{"formula": "AgGa2PdSr", "sg": "P4/nmm", "xc": "r2SCAN", "Pd 4d orbital occupancy per atom": 9.3, "centre of gravity of the occupied Pd 4d states with respect to the Fermi energy [eV]": -3.36, "Ag 4d orbital occupancy per atom": 9.7, "centre of gravity of the occupied Ag 4d states with respect to the Fermi energy [eV]": -5.32, "Ga 4s orbital occupancy per atom": 1.4, "centre of gravity of the occupied Ga 4s states with respect to the Fermi energy [eV]": -6.24}
{"formula": "Ca5MgNi4", "sg": "C2/m", "xc": "r2SCAN", "main component V_zz of the EFG tensor at Mg [×10²¹ V/m²]": -2.22, "electric field gradient asymmetry η at the magnesium nucleus": 0.93, "magnitude of C_Q(Mg) [MHz]": 10.7, "highest ν_NQR(Mg) [MHz]": 2.86}
{"formula": "H2HfO4Rb2", "sg": "C2/m", "xc": "r2SCAN", "distance to the convex hull [meV per atom]": 37, "cohesive energy of the solid [eV per atom]": 4.83, "D_calc [g/cm³]": 5.30, "formation energy with SOC [eV per atom]": -2.173}
{"formula": "C15H10BrClO2S", "sg": "P-1", "xc": "r²SCAN+rVV10 shifted to the HSE06 gap", "refractive index in the long-wavelength limit": 1.84, "ion-clamped dielectric constant": 3.39, "refractive index at 589 nm": 1.90, "long-wavelength Δn": 0.192, "Δn(589 nm)": 0.218, "Abbe number (ν_d)": 20}